Computed values

bare a-HfO2 modified by 2:1 F-for-O replacement (10.0/nm²), recoil ejection of HfF from the surface, kick along the outward normal to the group HfF as a whole with ligands that it shared with its neighbours, which has 5 Hf-O, 2 Hf-F and 1 F-Hf bonds to the surface and whose Hf lies 3.97 Å below the highest atom, 1.19 nm² cell at 0 K, one trajectory after a recoil of 21.07 eV, the departing fragment being the kicked atoms with any ligands that hung on them, less any that have broken away; r²SCAN molecular dynamics (remark: may be off, as the trajectory didn't conserve energy well; a learned potential made the glass); sphere-projected magnetic moment of the leaving fragment at 13.11 fs: 0.00 μ_B; sphere-projected magnetic moment of the leaving fragment at 23.89 fs: 0.00 μ_B; sphere-projected magnetic moment of the leaving fragment at 38.15 fs: 0.00 μ_B; sphere-projected magnetic moment of the leaving fragment at 53.73 fs: 0.00 μ_B; sphere-projected magnetic moment of the leaving fragment at 71.16 fs: 0.00 μ_B; sphere-projected magnetic moment of the leaving fragment at 87.93 fs: 0.00 μ_B